First-principles data

| compound | space group | system | theory | remark | surface energy σ [J m-2] |
|---|---|---|---|---|---|
| Ta5Mo4Ni | P4/mmm | (110) surface, 6.8 Å film | EAM (force field) | - | 2.15 |
| Mg3La4Y | P4/mmm | (110) surface, 10.9 Å film | vdW-DF-cx | doubtful: it includes the strain energy of another functional's geometry | 1.06 |